{"compound": "Fe6Al3InSi6", "space_group": "P1", "method": "MS2", "remark": "doubtful: it includes the strain energy of another functional's geometry", "E_mix (ref. Fe3Al2Si3 and Fe3In2Si3, both P-1) [meV per atom]": -6.172}